DFT results

optB88-vdW//r2SCAN+rVV10 run on Cu(111) (clean surface), full inhibitor layer of imidazole (bound by imidazole → C3H3N2* + ½ H2), 1.48 nm² cell, 6.1 molecules per nm² (remark: r2SCAN+rVV10 missed its lab check on layers' densities and losses) finished: mean reaction energy per molecule = -0.40 eV, reaction energy of putting back the most weakly held molecule = -0.14 eV
optB88-vdW//r2SCAN+rVV10 run on a-Si3N4 with 4.3 NH2/nm² and 4.3 NH/nm², full inhibitor layer of benzaldehyde (bound by benzaldehyde + H* → C7H7O*), 1.16 nm² cell, 4.3 molecules per nm² (remark: r2SCAN+rVV10 missed its lab check on layers' densities and losses; one patch of a glass that a learned potential made; the slab has a lower form; this layer may not form) finished: mean reaction energy per molecule = -0.91 eV, reaction energy of putting back the most weakly held molecule = -0.86 eV